{"formula": "LaNiSb", "sg": "I41md", "xc": "r2SCAN", "Sb 5s orbital occupancy per atom": 1.5, "Sb 5s-band center vs. EF (occupied states) [eV]": -9.71, "Sb 5p orbital occupancy per atom": 3.7, "Sb 5p-band center vs. EF (occupied states) [eV]": -3.03}
{"formula": "trigonal La2O2Se", "sg": "P-3m1, no. 164", "xc": "r2SCAN", "Se 4p orbital occupancy per atom": 4.7, "centroid of the occupied Se 4p PDOS (E_VBM = 0) [eV]": -1.14}
{"formula": "monoclinic PdPtBi", "sg": "C2/m, no. 12", "xc": "r2SCAN", "Bi 6p orbital occupancy per atom": 3.0, "Bi 6p-band center vs. EF (occupied states) [eV]": -3.80}
{"formula": "CdNpF6", "sg": "Fm-3m", "xc": "r2SCAN+U", "F 2p orbital occupancy per atom": 5.5, "centroid of the occupied F 2p PDOS (E_VBM = 0) [eV]": -3.52}